Crystal	Space group	System	Functional	Remark	Result
monoclinic Hg4Zn3Cd3S6Te4	Cm	-	DFT-PBEsol	-	energy of mixing from Hg2Cd3S3Te2 and Hg2Zn3S3Te2 in the R3m structure 0.827 meV/atom
orthorhombic La2Pt3As	Fmmm	-	r2SCAN+D3(BJ)-ATM	-	density of states within about 0.4 eV of the Fermi level 0.433 states/eV per atom
wurtzite-derived Mg2SbN3	-	(110)-oriented surface, 15.4 Å film	DFT (r2SCAN)	-	electron affinity 4.1 eV
Ta2WMo3N4	P4mm	-	DFT-PBEsol	-	density of states within about 0.2 eV of the Fermi level 0.299 states/eV per atom; shear modulus (Hill average) 184.4 GPa; Young's modulus (Hill average) 469.9 GPa; elastic constant C11 591.3 GPa; elastic constant C12 314.7 GPa; elastic constant C13 183.7 GPa
cubic Co7Ni	Fm-3m	-	DFT-PBEsol	-	density 9.437 g/cm³; mean distance to the nearest neighbour 2.447 Å; lattice constant a 6.922 Å; mean distance from Ni to its 12 nearest neighbours 2.447 Å; mean distance from Co to its 12 nearest neighbours 2.447 Å
In4P3As	P3m1	(11-20) surface, 4.2 Å film	hybrid DFT (HSE06)	-	calculated band gap 2.7 eV
monoclinic Li3TaO4	C2/m	(010)-oriented surface, 4.6 Å film	hybrid DFT (HSE06)	-	ionization energy 6.8 eV
alpha-Li2O	-	Cd_Li, 1 in 32	vdW-DF2	-	net spin moment of the cell 0.999 μB; largest spin moment on one atom 0.202 μB
monoclinic Pd2Au3Sn2	C2/m	(001)-oriented surface, 7.7 Å film	vdW-DF3-opt2	-	density of states within about 0.2 eV of the Fermi level 0.407 states/eV per atom
tetragonal LuFe2Si2	I4/mmm	V_Si (q = 0), 25-atom cell	DFT (r2SCAN)	doubtful	mean outward shift of the defect site's first shell of neighbours -0.224 Å; largest shift of a host atom 0.249 Å
hexagonal Nb3Ru3GeSi2	P-62m	-	DFT-PBEsol	-	elastic Debye temperature 463.2 K
monoclinic Sn7Si9	Cm	V_Sn (q = 0) (site 5 of 7), 48-atom cell	SOGGA11	doubtful: a label or description may not fit the structure that was computed	net spin moment of the cell 0.052 μB; largest spin moment on one atom 0.004 μB
monoclinic InAl3As2Sb2	Cm	Hg_In, 1 in 4	hybrid DFT (HSE06)	-	calculated widest gap near the Fermi level 0.947 eV; calculated gap between filled and empty levels 0.000 eV
monoclinic La4As2SbBi	P2/m	V_La (q = 0) (next to 3 As, 1 Bi and 2 Sb), 32-atom cell	DFT (r2SCAN)	-	mean outward shift of the defect site's first shell of neighbours -0.360 Å; largest shift of a host atom 2.421 Å
K2AuCoO4	Amm2	-	DFT-PBEsol	-	lowest optical phonon at the zone centre (negative if imaginary) 84.52 cm⁻¹
tetragonal BaPt4Si4	I4/m	Cs_Ba, 1 in 4	DFT-PBEsol	-	density of states within about 0.4 eV of the Fermi level 0.245 states/eV per atom
cubic Ti3Sn	Pm-3m	Sc_Ti, 4.17% Sc	r2SCAN+D3(BJ)-ATM	-	density of states within about 0.4 eV of the Fermi level 1.313 states/eV per atom
CdGeTeO6	P312	(11-20) surface, 7.6 Å film	HISS	doubtful: it includes the strain energy of another functional's geometry	surface energy 1.5 J/m2
monoclinic ZnHg2BiI3	Pm	-	DFT (LDA)	doubtful: it includes the strain energy of another functional's geometry	energy of mixing from Hg3BiI3 and Zn3BiI3 in the Pm structure 18.78 meV/atom
rhombohedral Ti5Al2CN2	R-3m	N_C (q = 0), 40-atom cell, from the pure elements	optPBE-vdW	doubtful: it includes the strain energy of another functional's geometry	formation energy -2.1 eV
monoclinic CsTaSBr4	C2	(100)-oriented surface, 11.3 Å film	hybrid DFT (HSE06)	-	calculated smallest direct gap 3.227 eV
orthorhombic CoGa2	Fddd	(010)-oriented surface, 8.7 Å film	DFT-PBEsol	-	surface energy 1.5 J/m2
Cu2Sn3	-	film with its surfaces parallel to the (0001) planes, about 8 Å thick, with Au for the outermost Cu	DFT (r2SCAN)	-	work function 4.3 eV
orthorhombic InAlS2	Ima2	(010)-oriented surface, 4.5 Å film	DFT (LDA)	-	ionization energy 5.5 eV
MgCd3SeTe3	P3m1	-	DFT-PBEsol	-	mean electron effective mass 0.09 m_e
wurtzite InP	-	Hg_In, 1 in 24	BEEF-vdW	doubtful: it includes the strain energy of another functional's geometry	substitution energy 1.8 eV
orthorhombic BaTiO3	C2221	Ca_Ti (site 1 of 2), 1 in 6	DFT (r2SCAN)	doubtful	net spin moment of the cell 2 μB; largest spin moment on one atom 0.497 μB
rhombohedral Hf6SnC	R-3	(11-20)-oriented surface, 8.5 Å film	DFT (r2SCAN)	-	work function 3.6 eV
K5AgO2Cl2	Cmmm	neutral K vacancy (14-fold site), 30-atom cell, from the pure elements	r2SCAN+D4	doubtful: it includes the strain energy of another functional's geometry	formation energy 2.3 eV
L21 ScCu2Al	-	-	DFT (LDA)	-	density of states within about 0.4 eV of the Fermi level 0.405 states/eV per atom
monoclinic HfGe2Si3N8	C2/m	Ga_Si (6-fold site), 1 in 6	PET-OMat-S (machine-learned potential)	-	substitution energy 2.5 eV
tetragonal WCo2Ni	I4/mmm	(100)-oriented surface, 3.6 Å film	hybrid DFT (HSE06)	-	work function 4.8 eV